Simulation summary

Crystal & Space group & System & Method & Remark & Result \\
\hline
Ag$_{2}$GeTe$_{2}$S & Cmc2$_{1}$ & S$_\text{Ge}$ & r2SCAN+rVV10 with HSE06 band edges & further charges may be stable & (-1/-2) level relative to the valence band maximum 0.55 eV; (-1/-2) level's depth below the conduction band minimum 0.13 eV \\
Sm$_{2}$O$_{2}$(CN$_{2}$) & P$\bar{3}$m1 & oxygen vacancy diffusion, ion charge: -2, path: the easiest & r2SCAN on a learned potential's paths & - & migration energy 0.60 eV \\
CaPdSi(100) slab & P2$_{1}$/c & terminated by CaSi over Pd & r²SCAN & - & half the trace of the surface stress tensor (tensile positive) 0.7 N/m \\
β-V$_{2}$O$_{5}$ & - & O$_\text{i}$ & HSE06 & - & (+1/0) level relative to the valence band maximum 2.18 eV; (+1/0) level's depth below the conduction band minimum 0.71 eV \\
LiPbP$_{3}$O$_{9}$ & P$\bar{1}$ & neutral Vac$_\text{Pb}$, Pb-rich & r²SCAN & - & change in total magnetization 0.0 μ_B \\
SrYF5 & C2/c & Tm on Y's site, in the growth that favours it most & r2SCAN with HSE06 band edges & further charges may be stable & defect formation energy at the valence band maximum (q = 0) 0.10 eV \\
MgCdTe$_{2}$ & R3m & Li$_\text{Mg}$ & r2SCAN+rVV10 with HSE06 band edges & - & (0/-1) level relative to the valence band maximum 0.11 eV; (0/-1) level's depth below the conduction band minimum 2.11 eV \\
Mn2Co21B6 & Fm-3m & (111) surface, ending in Co over 7 Co & r²SCAN & - & WF 4.80 eV \\
LiCa2Si3 & Pnnm & (110) surface, ending in Ca over Si and Ca and, on the other side, ending in Ca over Si and Li & r²SCAN & - & surface energy γ̄ (mean of top and bottom surfaces) 0.98 J m⁻²; average isotropic surface stress (positive = tensile) 0.6 N/m \\
NbS$_{3}$ & P2$_{1}$/c & P$_\text{S}$, Wyckoff position 4e at (0.13, 0.07, 0.92) & r2SCAN+rVV10 with HSE06 band edges & - & zero-phonon line energy E$_{ZPL}$ for capture of a hole by the defect with charge -1 0.93 eV; Franck–Condon shift for hole capture at charge -1 0.26 eV; mean energy of the phonons coupled to hole capture by a centre of charge -1 30 meV; lower-bound Huang-Rhys factor for capture of a hole by the defect with charge -1 8.8; classical barrier height E$_{b}$ for nonradiative h⁺ capture at q = -1 0.43 eV; vertical emission energy for radiative hole capture by the -1 state 0.67 eV \\
AgCuS & Pnma & Vac$_\text{Ag}$, under the most favorable growth conditions for the defect & r2SCAN with HSE06 band edges & - & defect formation energy at the valence band maximum (q = 0) 0.65 eV; defect formation energy at the valence band maximum (q = -1) 0.68 eV \\
tetragonal SiS$_{2}$ & I$\bar{4}$2d & Vac$_\text{S}$ & HSE06 & - & (+2/0) level relative to the valence band maximum 1.20 eV; (+2/0) level's depth below the conduction band minimum 3.01 eV; (0/-1) level relative to the valence band maximum 3.45 eV; (0/-1) level's depth below the conduction band minimum 0.75 eV; (-1/-2) level relative to the valence band maximum 3.68 eV; (-1/-2) level's depth below the conduction band minimum 0.52 eV \\